Crystal; Symmetry; Functional; Remark; Highest phonon wavenumber at q = 0 (without LO–TO splitting) [1/cm]
AgHg2AlSe3S; Cm; r²SCAN; without LO-TO splitting; 406